Simulation summary

compound & symmetry & case & method & calculated lowest direct bandgap [eV] \\
\hline
SrPbTe$_2$ & R$\bar{3}$m, rhombohedral & - & HISS & 2.339 \\
Ag$_2$SnF$_6$ & P$\bar{3}$1m, trigonal & on the lattice of Na2SnF6 & HSE06 hybrid DFT & 3.205 \\